Simulation summary

With HSE06, we obtain for the TiVMo₂N₄(11-20) surface (P-6m2, No. 187) (4.2 Å film) a calculated VBM–CBM gap of 0.00 eV.
Calculations on NaLi₂Sc₆Nb₃N₁₂ (Fmm2, No. 42) with AM05 yield a calculated VBM–CBM gap of 0.76 eV.
Calculations on the (010) surface of SnGe3Se3Te (Cm) (4.1 Å film) with HSE06 yield a calculated VBM–CBM gap of 1.48 eV.
Calculations on the SiSn(001) surface (I2₁3, No. 199) (7.1 Å film, hydrogen-capped) with HSEsol yield a calculated VBM–CBM gap of 0.65 eV.
With HSE06, we obtain for the CrPd₂Au₆(010) surface (C2/m, No. 12) (6.0 Å film) (remark: not the ground state) a calculated VBM–CBM gap of 0.00 eV.
Calculations on a (10-11)-oriented film of Mg₈Ag₆Sn (about 13 Å thick (on the ordered crystal's own axes), with Pd for the outermost Ag) with HSE06 yield a calculated VBM–CBM gap of 0.00 eV.
Calculations on the Ti₆CBi₂(101) surface (I4/mmm, No. 139) (9.7 Å film) with SOGGA yield a calculated VBM–CBM gap of 0.00 eV.
With rMGGAC, we obtain for HfZrTaTe₂Se₄ (Cm, No. 8) a calculated VBM–CBM gap of 0.00 eV.
Calculations on the Ga₃AlBAs₅(010) surface (Cm, No. 8) (5.8 Å film) with PBEsol+D3(BJ) yield a calculated VBM–CBM gap of 0.15 eV.
With r2SCAN+rVV10, we obtain for Ba₂SrAg (Pnma, No. 62) a calculated VBM–CBM gap of 0.00 eV.
With PBEsol, we obtain for BaNiGa₃ (I4mm, No. 107) a calculated VBM–CBM gap of 0.00 eV.
Calculations on InAlO₃ (Cmc2₁, No. 36) with rev-vdW-DF2 yield a calculated VBM–CBM gap of 2.25 eV.